r2SCAN-L run on CMgZr2 (space group P6_3/mmc) finished: formation energy from the elements = -0.5 eV/atom